[DFT-r2SCAN] SrFeIO6 in P312: energy above hull = 0.0 meV/atom, cohesive energy = 4.23 eV/atom, density = 4.85 g/cm³, formation energy with spin-orbit coupling = -1.474 eV/atom